compound, space group, method, result
NaSrAlF6, Pna21, r2SCAN, mean Bader basin volume (Na) 7.8 Å³; mean Bader basin volume (Sr) 16.6 Å³; mean Bader basin volume (Al) 3.0 Å³; mean Bader basin volume (F) 14.2 Å³
Sr6Bi2ON, "Fm-3m, No. 225", r²SCAN+rVV10, shear modulus 32.5 GPa; Young's modulus 79.1 GPa; Poisson ratio 0.22; density 5.86 g/cm³; hydrostatic bulk modulus 46.6 GPa; universal anisotropy index 0.05